Simulation summary

manganese nickel silicide (Mn2NiSi) (space group I-4m2, No. 119), (100) slab, 5.4 Å thin film
functional: PW91
remark: doubtful: it includes the strain energy of another functional's geometry
E_surf: 2.3 J/m^2

Pd2Cu3 (space group R-3m)
functional: GGA-PBE
density of states within about 0.2 eV of the Fermi energy: 0.539 states/eV per atom

Zr2Ni (space group I4/mcm), (101) surface, 6.0 Å film
functional: r²SCAN
remark: doubtful: it includes the strain energy of another functional's geometry
E_surf: 1.8 J/m^2

ZrTaN2 (space group P-6m2), neutral Ta-on-Zr antisite, 36-atom cell, from the pure elements
functional: GGA-PBEsol
E_form: 1.4 eV

aluminum scandium indium nitride (AlSc2InN4) (space group I4/mmm, No. 139), O(N) (next to 1 Al, 1 In and 4 Sc), site fraction 1/16
functional: GGA-PBEsol
substitution energy: -2.5 eV

Sc3In2N5 (space group C2/m), (100) surface, 13.8 Å film
functional: GGA-PBEsol
average nearest-neighbor distance ⟨d_NN⟩: 2.178 angstrom
slab thickness between the outermost nuclei: 12.66 angstrom
shortest interatomic distance: 1.998 angstrom

Pt2S2SeTe (space group P3m1)
functional: GGA-PBE
density of states within about 0.4 eV of the Fermi energy: 0.266 states/eV per atom

B19 WIr (space group Pmma), (100) surface, 4.4 Å film
functional: GGA-PBEsol
E_vac − E_F: 5.0 eV

tantalum vanadium carbide (Ta2VC3) (space group I4/mmm, No. 139)
functional: PET-OMat-S (machine-learned potential)
elastic modulus C44: 154.2 GPa

R8 Ge (space group R-3, No. 148), (11-20) slab, 12.3-Å-thick slab passivated with hydrogen
functional: GGA-PBE
calculated minimum direct energy gap: 0.487 eV

silver tantalum antimonide (AgTa2Sb3) (space group P-4m2, No. 115), neutral Vac(Ag), supercell size: 24 atoms
functional: GGA-PBEsol
density of states within about 0.4 eV of the Fermi energy: 0.555 states/eV per atom

TiTaAl4 intermetallic (space group Amm2, No. 38)
functional: SevenNet-l3i5 (machine-learned potential)
compression modulus: 124 GPa